First-principles data

According to HSE06, a substitutional aluminum impurity at the zirconium site next to a substitutional tantalum impurity at the zirconium site in monoclinic zirconium(IV) oxide (charge +1, spin 1/2, about C1 symmetry, nucleus: Al with 6 O at 1.85 to 2.07 Å, part of the defect, 2.07 Å from the atom with the most spin) (remark: a lower, rearranged state exists) has a spin density integrated over the atom's Voronoi cell of -0.008 electrons, a net s-electron spin within the atom's projector augmented-wave sphere of -0.002 electrons, a net p-electron spin within the atom's projector augmented-wave sphere of -0.004 electrons and a N_d↑ − N_d↓ in the atom's PAW sphere of -0.002 electrons.
According to r2SCAN on HSE06 geometries, Lu on Hf's site next to Sc on Hf's site in monoclinic HfO2 (space group P21/c) (charge -1, spin 1/2, about C1 symmetry, nucleus: Lu with 7 O at 2.14 to 2.33 Å, part of the defect, 2.24 Å from the atom with the most spin) (remark: this charge is never the stable one) has a spin density integrated over the atom's Voronoi cell of 0.008 electrons.
At the HSE06 level, a substitutional chromium impurity at the silicon site in zinc-blende GeSi (space group F4̄3m) (an ordered alloy, charge 0, spin 1, about Td symmetry, nucleus: Si with 4 Ge at 2.40 Å, 6.79 Å from the atom with the most spin, mean of 12 alike) (remark: may be spin-contaminated) shows a spin density integrated over the atom's Voronoi cell of 0.001 electrons.
According to r2SCAN on HSE06 geometries, a substitutional tungsten impurity at the hafnium site in hafnium zirconate (space group Pc) (polar orthorhombic phase, Hf and Zr in alternate (001) planes, charge +1, spin 1/2, about C1 symmetry, nucleus: W with 7 O at 1.93 to 2.21 Å, part of the defect and with the most spin) has a spin density integrated over the atom's Voronoi cell of 0.732 electrons.
According to DD-PBE0 on HSE06 geometries, tungsten at an interstitial site in zinc-blende gallium monoarsenide (space group F4̄3m) (charge +2, spin 1, about C3v symmetry, nucleus: Ga with 4 As at 2.44 to 2.50 Å, 4.69 Å from the atom with the most spin, mean of 3 alike) has a spin density integrated over the atom's Voronoi cell of 0.001 electrons.
At the r2SCAN on HSE06 geometries level, a substitutional osmium impurity at the silicon site in 4H-carborundum (4H polytype, charge +2, spin 1, on the quasi-cubic site of Si, about C3v symmetry, nucleus: Si with 4 C at 1.87 to 1.94 Å, 3.16 Å from the atom with the most spin, mean of 9 alike) shows a spin density integrated over the atom's Voronoi cell of 0.027 electrons.
At the PBEsol on HSE06 geometries level, indium at a substitutional site next to chromium at an interstitial site in diamond cubic elemental silicon (charge +1, spin 2, about Cs symmetry, nucleus: Si with 4 Si at 2.32 to 2.42 Å and 1 Cr at 2.52 Å, 2.52 Å from the atom with the most spin, mean of 2 alike) shows a spin density integrated over the atom's Voronoi cell of 0.095 electrons.
According to r2SCAN on HSE06 geometries, aluminum at a substitutional site next to nitrogen at a substitutional site in diamond-cubic germanium (at the measured lattice, charge -1, spin 1/2, about Cs symmetry, nucleus: Ge with 4 Ge at 2.45 Å, 6.22 Å from the atom with the most spin) (remark: this charge is never the stable one) has a spin density integrated over the atom's Voronoi cell of 0.019 electrons.